m-HfO2(-111) fluorinated to 18.3 F per nm², top Hf atom (originally bonded to 6 F; already out on the surface, 6.3 Å from its lattice site) carrying 1 tfac (the surface has 1 F fewer; tfac = trifluoroacetylacetonate), in a rebuilt form of the surface, 1.31 nm² cell by r²SCAN+rVV10 (remark: the surface has many rebuilt forms, and lower ones may exist; the surface is metastable, as it has a lower form) => Bader charge of the Hf atom 2.85 e, Q_Bader(ligands, total) -0.56 e, Hf atom outward displacement -0.13 angstrom, shortest Hf–surface bond length 2.06 angstrom, number of bonds still linking the Hf atom to the surface 3